Calculated properties

With r2SCAN, we obtain for Sn$_4$CuRhCa$_2$ (Amm2, no. 38) a bulk modulus of 64 GPa.
Calculations on Ni4GeP (Pnma) with r2SCAN yield a states at the Fermi level per eV per atom of its element (Ni 3d) of 0.40, a states at the Fermi level per eV per atom of its element (Ge 4s) of 0.071, a states at the Fermi level per eV per atom of its element (Ge 4p) of 0.28 and a states at the Fermi level per eV per atom of its element (P 3p) of 0.27.
With r2SCAN+rVV10, we obtain for PaScK$_2$Se$_4$ (P2/m, no. 10) a states at the Fermi level per eV per atom of its element (Sc 3d) of 0.84, a states at the Fermi level per eV per atom of its element (Pa 6d) of 0.40, a states at the Fermi level per eV per atom of its element (Pa 5f) of 1.44 and a states at the Fermi level per eV per atom of its element (Se 4p) of 0.040.
With r2SCAN+rVV10, we obtain for Ce$_2$Tl$_3$NaS$_6$ (C2/m, no. 12) a nearest neighbours (Ce–S) of 2.71 Å, a nearest neighbours (Na–S) of 2.88 Å and a nearest neighbours (Tl–S) of 3.12 Å.